* Cu₂Ti₂O₅ [P1̄, triclinic]: r²SCAN density 4.85 g/cm³, energy above competing phases 42 meV/atom, cohesive energy 5.83 eV/atom
* Ti(CO₃)₂ [P6₃/mmc, hexagonal]: r²SCAN+rVV10 density 2.52 g/cm³, energy above competing phases 206 meV/atom, cohesive energy 6.00 eV/atom